DFT (PBEsol) run on hcp nickel(101̄0) slab, film thickness 8.5 Å finished: computed band gap = 0.00 eV [measured: bulk Ni (phase not stated): band gap = 0 eV (a metal, no gap)]
DFT-LDA run on MgCd2Zn3O6 [P3m1], neutral Zn vacancy (site 1 of 3), 36-atom cell, from the pure elements finished: defect formation energy = 5.94 eV
r2SCAN meta-GGA run on ordered Ga₀.₇₅In₀.₂₅N(010) slab [Cm, #8], film thickness 8.3 Å (remark: doubtful: it includes the strain energy of another functional's geometry) finished: surface energy = 1.64 J/m²
optB88-vdW run on HfZr2N3 [Immm], O substituting for N (site 1 of 2), 16.7% O finished: density of states within about 0.4 eV of the Fermi level = 0.347 states/eV per atom
PET-MAD-S 1.6 (machine-learned potential) run on CNTi₄(100) slab [Cmmm, #65], film thickness 7.1 Å finished: surface energy = 2.69 J/m²
DFT (PBEsol) run on Ge₂N₄Sn [Cc, #9], Fe-on-Ge substitution (FeGe) (site 2 of 2), 25% Fe-doped finished: net spin moment of the cell = 4 μB, largest spin moment on one atom = 3.106 μB
DFT (PBE) run on Ti-Ta-Ru compound TiTaRu₂ [Fm3̄m, #225], (110) surface plane, film thickness 4.4 Å (remark: doubtful) finished: density of states within about 0.2 eV of the Fermi level = 0.809 states/eV per atom
HSE06 hybrid DFT run on indium gallium arsenide (In₂GaAs₃) [P3m1, #156] finished: computed band gap = 0.41 eV